Task: estimate the GGA-PBEsol result for a (110)-oriented tetragonal Pt4PdZn5 surface in P4/mmm (6.0 Å thick film).
Answer: surface energy σ 1.8 J m-2

Q: What does MACE-MPA-0+D3(BJ) (machine-learned potential) give for a (100)-oriented monoclinic BaPdO3 surface in C2/m (19.5 Å thick film)?
A: The surface energy σ is 0.7 J m-2.

Q: What does SevenNet-0 (machine-learned potential) give for a (010)-oriented monoclinic Ba2SrTaO6 surface in C2/m (9.1 Å thick film)?
A: The surface energy σ is 0.9 J m-2.

Task: estimate the mBEEF result for the (110) surface of CdSnBi2 in I-42d (4.7 Å film) (remark: doubtful: it includes the strain energy of another functional's geometry).
Answer: surface energy σ 0.3 J m-2

Task: estimate the MS-B86bl result for the (001) surface of Zn2ZrGe2 in Cmcm (7.6 Å film) (remark: doubtful: it includes the strain energy of another functional's geometry).
Answer: surface energy σ 1.2 J m-2

Task: estimate the SevenNet-l3i5 (machine-learned potential) result for a (100)-oriented orthorhombic W5Ag3 surface in Immm (5.0 Å thick film) (remark: doubtful: the cell's symmetry or starting geometry may have kept it from a lower structure).
Answer: surface energy σ 3.5 J m-2

Task: estimate the HSE result for a (110)-oriented tetragonal Cr8Ru surface in I4/mmm (12.1 Å thick film) (remark: doubtful: it includes the strain energy of another functional's geometry).
Answer: surface energy σ 4.0 J m-2

Q: What does MS1 give for a (100)-oriented tetragonal Sc2MoSi2 surface in P4/mbm (10.0 Å thick film) (remark: doubtful: it includes the strain energy of another functional's geometry)?
A: The surface energy σ is 2.3 J m-2.

Task: estimate the r²SCAN result for a (101)-oriented tetragonal YbPb surface in P4/mmm (5.5 Å thick film).
Answer: surface energy σ 0.6 J m-2

Task: estimate the SG4 result for a (010)-oriented monoclinic ZrTi4Ir surface in C2/m (9.0 Å thick film) (remark: doubtful: it includes the strain energy of another functional's geometry).
Answer: surface energy σ 2.0 J m-2

Task: estimate the r2SCAN+SOC result for a (11-20)-oriented hexagonal Ir3Ni surface in P-6m2 (8.1 Å thick film) (remark: doubtful: it includes the strain energy of another functional's geometry).
Answer: surface energy σ 2.8 J m-2

Task: estimate the MS1 result for the (100) surface of Cu2AlBS4 in I-4 (12.7 Å film) (remark: doubtful: it includes the strain energy of another functional's geometry).
Answer: surface energy σ 1.0 J m-2

Q: What does r2SCAN+SOC give for a (001)-oriented monoclinic Ta5Mo2 surface in C2/m (14.3 Å thick film) (remark: doubtful: it includes the strain energy of another functional's geometry)?
A: The surface energy σ is 3.1 J m-2.

Q: What does GGA-PBEsol give for the (100) surface of Ca4Sb2N in I4/mmm (4.7 Å film)?
A: The surface energy σ is 0.7 J m-2.

Q: What does PET-MAD-S 1.6 (machine-learned potential) give for a (010)-oriented monoclinic ScAu5 surface in C2/m (8.1 Å thick film)?
A: The surface energy σ is 1.3 J m-2.

Q: What does PBEsol+D3(BJ) give for a (010)-oriented monoclinic Ge3Se4 surface in C2/m (3.7 Å thick film) (remark: doubtful: it includes the strain energy of another functional's geometry)?
A: The surface energy σ is 0.5 J m-2.

Q: What does mBEEF give for the (101) surface of Ir3Si in I4/mcm (10.9 Å film) (remark: doubtful: it includes the strain energy of another functional's geometry)?
A: The surface energy σ is 2.6 J m-2.

Q: What does HSE give for a (110)-oriented tetragonal TiCo2Al3 surface in P4/mmm (4.0 Å thick film) (remark: doubtful: it includes the strain energy of another functional's geometry)?
A: The surface energy σ is 1.6 J m-2.

Q: What does r²SCAN give for a (100)-oriented orthorhombic FrNa2P surface in Pmmn (9.9 Å thick film)?
A: The surface energy σ is 0.4 J m-2.

Task: estimate the MS-B86bl result for a (110)-oriented cubic RhCoAl2 surface in Fm-3m (8.2 Å thick film) (remark: doubtful: it includes the strain energy of another functional's geometry).
Answer: surface energy σ 2.2 J m-2

Task: estimate the optB88-vdW result for a (010)-oriented monoclinic TaO2 surface in P21/c (7.2 Å thick film) (remark: doubtful: it includes the strain energy of another functional's geometry).
Answer: surface energy σ 1.5 J m-2

Q: What does GGA-PBEsol give for a (11-20)-oriented trigonal HfZrCTe surface in P-3m1 (8.7 Å thick film)?
A: The surface energy σ is 1.8 J m-2.

Q: What does PET-OMat-S (machine-learned potential) give for a (100)-oriented orthorhombic V2O5 surface in Pmmn (3.5 Å thick film)?
A: The surface energy σ is 0.4 J m-2.

Q: What does GGA-PBEsol give for a (100)-oriented tetragonal Ba2AgO4 surface in I4/mmm (10.3 Å thick film)?
A: The surface energy σ is 0.8 J m-2.

Q: What does PBEsol+D3(BJ) give for the (001) surface of Na4SnSe4 in P-421c (10.9 Å film) (remark: doubtful: it includes the strain energy of another functional's geometry)?
A: The surface energy σ is 0.5 J m-2.

Q: What does MACE-MPA-0 (machine-learned potential) give for a (001)-oriented monoclinic V10Mn surface in C2/m (9.7 Å thick film)?
A: The surface energy σ is 2.9 J m-2.

Q: What does r²SCAN give for a (010)-oriented orthorhombic ZnSiO3 surface in Pnc2 (3.6 Å thick film)?
A: The surface energy σ is 1.2 J m-2.

Q: What does MACE-MPA-0 (machine-learned potential) give for a (100)-oriented orthorhombic Ba2CuO3 surface in Immm (7.5 Å thick film)?
A: The surface energy σ is 0.9 J m-2.

Q: What does MACE-MPA-0 (machine-learned potential) give for a (100)-oriented tetragonal Ir2Rh surface in I4/mmm (6.7 Å thick film)?
A: The surface energy σ is 2.8 J m-2.

Task: estimate the HSE result for a (001)-oriented monoclinic Au3Ag2Zn2 surface in C2/m (6.3 Å thick film) (remark: doubtful: it includes the strain energy of another functional's geometry).
Answer: surface energy σ 1.2 J m-2

Task: estimate the r²SCAN result for a (10-10)-oriented rhombohedral BaRh2Sb surface in R-3m (5.2 Å thick film).
Answer: surface energy σ 0.9 J m-2

Q: What does PET-OMat-S (machine-learned potential) give for the (10-10) surface of V3Cr3Ge2 in R32 (3.8 Å film)?
A: The surface energy σ is 2.2 J m-2.